* unimolecular decomposition of IrHF$_2$(g) to IrHF(g) and F(g): CCSD(T)//ωB97X-D3(BJ) (remark: not checked against measurements; a ground state's spin is unsure) bond dissociation energy at 0 K 4.76 eV
* dissociation of gaseous YCl$_3$(PH$_3$) into YCl$_3$ and PH$_3$: PBE0-D3(BJ)//ωB97X-D3(BJ) (remark: not checked against measurements) bond dissociation energy at 0 K 0.87 eV
* dissociation of gaseous Ir(CO)$_2$ into Ir(CO) and CO: r2SCAN-D4//ωB97X-D3(BJ) (remark: not checked against measurements) bond dissociation energy at 0 K 2.26 eV
* unimolecular decomposition of GaFCl$_2$(g) to GaCl$_2$(g) and F(g): B2GP-PLYP-D3(BJ)//ωB97X-D3(BJ) (remark: not checked against measurements) bond dissociation energy at 0 K 5.17 eV
* the gas-phase dissociation C2H5Br → CH2BrCH2 + H, parent molecule: bromoethane: CCSD(T)//ωB97X-D3(BJ) (remark: not checked against measurements) bond dissociation energy at 0 K 4.23 eV
* gas-phase dissociation TeEtF → TeF + C2H5: PBE0-D3(BJ)//ωB97X-D3(BJ) (remark: not checked against measurements) bond dissociation energy at 0 K 2.21 eV
* gas-phase dissociation GaH3(py) → GaH3 + pyridine, py: pyridine: ωB97M-V//ωB97X-D3(BJ) (remark: not checked against measurements) bond dissociation energy at 0 K 0.92 eV
* dissociation of gaseous MgCl(SH) into MgCl and SH: r2SCAN-D4//ωB97X-D3(BJ) (remark: not checked against measurements) bond dissociation energy at 0 K 3.42 eV